Computed values

amorphous InGaZnO4 generated with a cooling rate of 270 K/ps, Ga atom (bonded to 4 O at 1.82 to 1.89 Å) (the lower in coupling of 2 such), defect-free, melt-quenched sample 8 by HSE06 on r2SCAN geometries (remark: such values missed their lab check; a learned potential made the glass) => quadrupole coupling C_Q of ⁷¹Ga 12.7 MHz